Computed values

| Formula | System | Functional | Remark | Result |
|---|---|---|---|---|
| interstitial H near the interface of amorphous SiO2 on β-Ga2O3(-201) | 5.2 Å into the β-Ga2O3 from interface 2, bonded to 1 O at charge +1, bonded to 2 Ga at charge -1 | HISS | one site in one model; a metastable level in HSE06; the H stays a proton, with its electrons on the stack's own atoms; the same calculation in HSE06 missed its lab check | (0/-1) CTL referenced to the VBM of β-Ga2O3 3.75 eV |
| an O vacancy with 2 N in place of 2 O beside it near the interface of amorphous Al2O3 on β-Ga2O3(-201) | 1.1 Å into the β-Ga2O3 from interface 1 | hybrid DFT (HSE06) | one site in one model; involves a charge at which two N have bonded as N2 or its anion; the defect moves or rebonds away from this site; includes a wider rearrangement of the stack; this method missed its lab check | (+6/+4) CTL referenced to the VBM of β-Ga2O3 1.80 eV |